{"formula": "K-Sr-Pb compound K2SrPb", "sg": "P63/mmc", "xc": "r2SCAN+rVV10", "ΔHf [eV per atom]": -0.31}
{"formula": "sodium lithium titanium oxide NaLiTiO3", "sg": "C2/m", "xc": "r2SCAN", "ΔHf [eV per atom]": -2.76}